Formula & Space group & System & experimental value & Theory & Remark & Result \\
\hline
B$_2$NP & R3m & neutral B$_\text{P}$ defect, 52-atom supercell, referenced to the pure elements & - & r2SCAN & - & formation energy 0.82 eV \\
WC-type WN & - & Mo$_\text{W}$ defect, sublattice concentration 1/18 & - & PET-OMat-S (machine-learned potential) & - & substitution energy -0.46 eV \\
Cd$_4$Ca$_4$As$_3$PCl$_4$ & P$\bar{6}$m2 & - & - & PET-OMat-S+D3(BJ) (machine-learned potential) & - & highest zone-centre vibration of the computed cell 260.2 cm⁻¹; energy of mixing from CdCaAsCl and CdCaPCl in the P-6m2 structure -0.147 meV/atom \\
HfMn$_3$Fe$_3$SiGe$_5$ & P2 & - & - & PET-OMat-S (machine-learned potential) & - & transverse speed of sound in a polycrystal 3.199 km/s; elastic Debye temperature 440.9 K \\
(001) monoclinic ZrO$_2$ surface & - & film 10.6 angstroms in thickness & ZrO2 (phase not stated): electron affinity 2.4 eV & HSE06@PBE & - & electron affinity 2.54 eV \\
(110) CuAu-type NaBi surface & - & film 12.0 angstroms in thickness & - & MACE-MPA-0 (machine-learned potential) & - & surface energy 0.27 J/m2 \\
RuPt & P$\bar{6}$m2 & - & - & r2SCAN & - & lattice constant a 2.759 Å; lattice constant c 4.391 Å; density 16.98 g/cm³; mean distance to the nearest neighbour 2.712 Å; shortest distance between two atoms 2.712 Å \\
Na$_2$Zn$_2$O$_3$ & P4$_3$2$_1$2 & N$_\text{O}$ defect (4-fold site), sublattice concentration 1/12 & - & PBEsol+D3(BJ) & doubtful: it includes the strain energy of another functional's geometry & substitution energy 4.39 eV \\
CsNC & Amm2 & (010) surface, 11.5 Å film & - & PBEsol & - & theoretical smallest direct gap 4.677 eV \\
pyrargyrite (Ag$_3$SbS$_3$) & - & neutral Vac$_\text{Sb}$ defect, 28-atom supercell, referenced to the pure elements & - & PBE & - & formation energy 2.94 eV \\
(110) Na$_2$PtH$_6$ surface & Fm$\bar{3}$m & film 7.7 angstroms in thickness & - & r2SCAN & - & theoretical smallest direct gap 4.206 eV \\
Si$_4$Ge$_3$Sn & Pm & Bi$_\text{Ge}$ defect (next to 2 Ge and 2 Si), 8.33% Bi-doped & - & PBE & - & lattice constant a 6.673 Å; lattice constant b 4.068 Å; lattice constant c 7.055 Å; mean distance from the doped site to its 4 nearest neighbours 2.717 Å; change in volume per atom 2.267 % \\